Computed values

DD-PBE0 on HSE06 geometries run on gallium(III) arsenide (GaAs), H–vacancy complex (H_i–V_As), charge -1, spin 1/2, about C1 symmetry, nucleus: Ga with 3 As at 2.49 to 2.67 Å, 1 Ga at 2.73 Å and 1 H at 2.77 Å, 3.62 Å from the atom with the most spin (remark: this charge is never the stable one) finished: Voronoi atomic spin population ρ = 0.043 electrons
HSE06 hybrid DFT run on low quartz (silicon dioxide), F–Mg complex (F_i–Mg_Si), charge -2, spin 1/2, about C1 symmetry, nucleus: F with 1 Si at 1.77 Å and 1 Mg at 2.09 Å, part of the defect, 2.09 Å from the atom with the most spin finished: Voronoi atomic spin population ρ = 0.105 electrons, l = 0 projected spin population in the atom's PAW sphere = 0.002 electrons, integrated p spin density inside the atomic PAW sphere = 0.101 electrons
PBEsol on HSE06 geometries run on elemental silicon (Si), substitutional Pt dopant (PtSi), charge -1, spin 1/2, about C1 symmetry, nucleus: Si with 4 Si at 2.34 to 2.36 Å, 3.86 Å from the atom with the most spin (remark: not the lowest state that a search found; the ground state is unsure) finished: Voronoi atomic spin population ρ = 0.031 electrons
DD-PBE0 on HSE06 geometries run on 4H-SiC (space group P63mc), interstitial Si, 4H polytype, charge -1, spin 1/2, about C1 symmetry, nucleus: Si with 4 C at 1.79 to 1.89 Å, 2.82 Å from the atom with the most spin (remark: this charge is never the stable one) finished: Voronoi atomic spin population ρ = 0.015 electrons
r²SCAN on HSE06 geometries run on hafnium dioxide (HfO2) (space group Pca2_1, orthorhombic), Hf monovacancy (VHf), charge -3, spin 1/2, about C1 symmetry, nucleus: Hf with 7 O at 2.03 to 2.26 Å, 3.2 Å from the atom with the most spin (remark: this charge is never the stable one; the electron may be partly the host's own) finished: Voronoi atomic spin population ρ = -0.003 electrons
HSE06 hybrid DFT run on beta-trisilicon tetranitride, H–B complex (H_i–B_Si), charge -1, spin 1/2, about C1 symmetry, nucleus: Si with 4 N at 1.73 to 1.74 Å, 2.79 Å from the atom with the most spin (remark: this charge is never the stable one) finished: Voronoi atomic spin population ρ = -0.001 electrons, integrated p spin density inside the atomic PAW sphere = -0.001 electrons
PBEsol on HSE06 geometries run on zinc blende SiGe, H–P complex (H_i–P_Si), an ordered alloy, charge +1, spin 1/2, about C3v symmetry, nucleus: Ge with 1 H at 1.85 Å and 3 Si at 2.36 Å, with the most spin (remark: this charge is never the stable one) finished: Voronoi atomic spin population ρ = 0.219 electrons
r²SCAN on HSE06 geometries run on hafnium zirconate (HfZrO4) (space group Pc, monoclinic), Cu-on-Hf substitution (CuHf), polar orthorhombic phase, Hf and Zr in alternate (001) planes, charge -1, spin 1, about C1 symmetry, nucleus: Zr with 7 O at 2.04 to 2.28 Å, 3.5 Å from the atom with the most spin finished: Voronoi atomic spin population ρ = 0.004 electrons
PBEsol on HSE06 geometries run on germanium (Ge), monovacancy (VGe), at the measured lattice, charge -1, spin 1/2, about Cs symmetry, nucleus: Ge with 3 Ge at 2.48 to 2.57 Å, 3.49 Å from the atom with the most spin, mean of 2 alike (remark: probably depends on the cell's size; sensitive to the k-mesh) finished: Voronoi atomic spin population ρ = 0.031 electrons
DD-PBE0 on HSE06 geometries run on zircon-type hafnium orthosilicate, vacancy–N complex (VO–NO), charge 0, spin 1/2, about Cs symmetry, nucleus: Hf with 1 N at 2.11 Å and 7 O at 2.12 to 2.33 Å, 3.54 Å from the atom with the most spin (remark: this charge is never the stable one) finished: Voronoi atomic spin population ρ = 0.021 electrons
r²SCAN on HSE06 geometries run on Si2N2O (space group Cmc21), Cu on Si's site, charge -1, spin 1, about C1 symmetry, nucleus: Si with 1 O at 1.64 Å and 3 N at 1.69 to 1.74 Å, 3.08 Å from the atom with the most spin finished: Voronoi atomic spin population ρ = 0.009 electrons